PBEsol predicts that BaPbZr2O6 (space group P4/mmm) has a volume of 14.5 Å³ per atom.